- ThCuBiO (space group P4/nmm): DFT-HSE06 computed band gap 0.00 eV
- Ag3 K3 Sb2 (space group No. 166): DFT-HSE06 computed band gap 1.66 eV